DFT results

Q: What does DFT (PBEsol) give for Sn₃Ge₂SiN₈ in C2/m, no. 12 (+2% uniaxial strain along [001], other dimensions held)?
A: The reciprocal of the direction-averaged inverse hole effective mass is 0.922 m_e, the strain energy is 5.505 meV/atom and the uniaxial stress σ (positive in tension) is 7.922 GPa.

Q: What does DFT (PBE) give for rubidium platinum carbide (Rb₂PtC₂) in P3̄m1, no. 164 (on the lattice of K2PtC2) (remark: doubtful)?
A: The reciprocal of the direction-averaged inverse hole effective mass is 0.354 m_e.

Q: What does DFT (PBEsol) give for scandium bismuth iron oxide (ScBiFe₂O₆) in R3, no. 146 (remark: doubtful)?
A: The reciprocal of the direction-averaged inverse hole effective mass is 1.630 m_e.

Task: estimate the DFT (PBEsol) result for cubic perovskite cesium cadmium fluoride (-1.6% biaxial strain in the (001) plane) (remark: doubtful).
Answer: reciprocal of the direction-averaged inverse hole effective mass 0.914 m_e